DFT results

Crystal	Space group	Functional	Result
TaPtZn	No. 189	DFT-r2SCAN	mean Bader effective charge Q<sub>B</sub> of Ta 1.24 e; mean Bader effective charge Q<sub>B</sub> of Pt -1.36 e; mean Bader effective charge Q<sub>B</sub> of Zn 0.11 e
MgMn<sub>2</sub>F<sub>6</sub>	No. 136	r2SCAN+U	mean Bader effective charge Q<sub>B</sub> of Mg 1.80 e; mean Bader effective charge Q<sub>B</sub> of Mn 1.66 e; mean Bader effective charge Q<sub>B</sub> of F -0.85 e
Cr2AlC	R3m	DFT-r2SCAN	mean Bader effective charge Q<sub>B</sub> of Cr 0.58 e; mean Bader effective charge Q<sub>B</sub> of Al 0.37 e; mean Bader effective charge Q<sub>B</sub> of C -1.53 e
MgMn<sub>5</sub>Cr(PO<sub>4</sub>)<sub>6</sub>	No. 1	r2SCAN+U	mean Bader effective charge Q<sub>B</sub> of Mg 1.78 e; mean Bader effective charge Q<sub>B</sub> of Mn 1.82 e; mean Bader effective charge Q<sub>B</sub> of Cr 2.01 e; mean Bader effective charge Q<sub>B</sub> of P 3.90 e; mean Bader effective charge Q<sub>B</sub> of O -1.51 e
FePd12Ga3	P4/mmm	DFT-r2SCAN	mean Bader effective charge Q<sub>B</sub> of Fe 0.86 e; mean Bader effective charge Q<sub>B</sub> of Pd -0.24 e; mean Bader effective charge Q<sub>B</sub> of Ga 0.68 e
Pd20Te7	R-3	DFT-r2SCAN	mean Bader effective charge Q<sub>B</sub> of Pd -0.12 e; mean Bader effective charge Q<sub>B</sub> of Te 0.33 e
Rb<sub>2</sub>BaNpTe<sub>4</sub>	No. 10	r2SCAN+rVV10	mean Bader effective charge Q<sub>B</sub> of Rb 0.78 e; mean Bader effective charge Q<sub>B</sub> of Ba 1.38 e; mean Bader effective charge Q<sub>B</sub> of Np 1.76 e; mean Bader effective charge Q<sub>B</sub> of Te -1.18 e
LaSc2Cu	P4/mmm	DFT-r2SCAN	mean Bader effective charge Q<sub>B</sub> of La -0.22 e; mean Bader effective charge Q<sub>B</sub> of Sc 1.10 e; mean Bader effective charge Q<sub>B</sub> of Cu -1.99 e
BaLaCo<sub>4</sub>P<sub>4</sub>	No. 123	DFT-r2SCAN	mean Bader effective charge Q<sub>B</sub> of Ba 1.30 e; mean Bader effective charge Q<sub>B</sub> of La 1.54 e; mean Bader effective charge Q<sub>B</sub> of Co 0.13 e; mean Bader effective charge Q<sub>B</sub> of P -0.84 e
CaAg<sub>2</sub>SnSe<sub>4</sub>	No. 23	r2SCAN+rVV10	mean Bader effective charge Q<sub>B</sub> of Ag 0.30 e; mean Bader effective charge Q<sub>B</sub> of Ca 1.55 e; mean Bader effective charge Q<sub>B</sub> of Sn 1.26 e; mean Bader effective charge Q<sub>B</sub> of Se -0.85 e
Sr2YRh4Sb3	P-4m2	DFT-r2SCAN	mean Bader effective charge Q<sub>B</sub> of Sr 1.39 e; mean Bader effective charge Q<sub>B</sub> of Y 1.55 e; mean Bader effective charge Q<sub>B</sub> of Rh -0.91 e; mean Bader effective charge Q<sub>B</sub> of Sb -0.22 e
Sc<sub>6</sub>Te<sub>3</sub>SeS<sub>2</sub>	No. 12	DFT-r2SCAN	mean Bader effective charge Q<sub>B</sub> of Sc 1.54 e; mean Bader effective charge Q<sub>B</sub> of Te -1.33 e; mean Bader effective charge Q<sub>B</sub> of Se -1.57 e; mean Bader effective charge Q<sub>B</sub> of S -1.85 e
W2Cr4Al3C3	C2/c	DFT-r2SCAN	mean Bader effective charge Q<sub>B</sub> of W 0.37 e; mean Bader effective charge Q<sub>B</sub> of Cr 0.59 e; mean Bader effective charge Q<sub>B</sub> of Al 0.53 e; mean Bader effective charge Q<sub>B</sub> of C -1.57 e
Sr<sub>2</sub>Cu<sub>2</sub>CoAlO<sub>7</sub>	No. 46	r2SCAN+U	mean Bader effective charge Q<sub>B</sub> of Sr 1.61 e; mean Bader effective charge Q<sub>B</sub> of Cu 1.11 e; mean Bader effective charge Q<sub>B</sub> of Co 1.55 e; mean Bader effective charge Q<sub>B</sub> of Al 2.56 e; mean Bader effective charge Q<sub>B</sub> of O -1.37 e
Yb3Si5	P-62m	DFT-r2SCAN	mean Bader effective charge Q<sub>B</sub> of Yb 1.38 e; mean Bader effective charge Q<sub>B</sub> of Si -0.83 e
Pd5Ag	Cmmm	DFT-r2SCAN	mean Bader effective charge Q<sub>B</sub> of Pd -0.03 e; mean Bader effective charge Q<sub>B</sub> of Ag 0.16 e